First-principles data

CaCdSe2 (R-3m), As on Se's site by the study of a defect (r2SCAN+rVV10, against HSE06's band edges, with one trapped carrier's self-interaction removed) -> formation energy of the defect with the Fermi level at mid-gap, under growth conditions that favour it 0.84 eV